Calculated properties

1. HKSe in Cc: HSE06 hybrid DFT theoretical band gap 3.63 eV
2. wurtzite MgTe in P63mc, Fe substituting for Mg, 1 in 24: DFT (PBEsol) theoretical gap between filled and empty levels 0.000 eV
3. strontium trisulfide in Aea2: MS1 theoretical band gap 1.81 eV
4. As$_2$Rb$_3$(110) slab in C2/c, 6.3 Å slab: r2SCAN meta-GGA density of states within about 0.2 eV of the Fermi level 0.601 states/eV per atom
5. AsCuPd$_5$ in P4/mmm, neutral antisite Pd on the Cu sublattice, 28 atoms per supercell, pure elements as reference: HSE06 hybrid DFT (remark: doubtful: it includes the strain energy of another functional's geometry) formation energy 0.27 eV
6. CuTa$_5$W$_4$(110) slab in P4/mmm, 6.8 Å slab: r2SCAN meta-GGA work function 4.88 eV
7. La$_3$O$_{12}$SrTi$_4$ in Pmm2, O-site Cl (site 2 of 6), 1 in every 24 substituted: DFT (PBEsol) density of states within about 0.4 eV of the Fermi level 0.419 states/eV per atom
8. Ag$_5$Au$_5$Ba$_2$ in Pmmm: r2SCAN+SOC density of states within about 0.4 eV of the Fermi level 0.378 states/eV per atom